Formula, Symmetry, Theory, Mean atomic volume [Å³/atom]
V2ReSi6, C222, r²SCAN, 12.6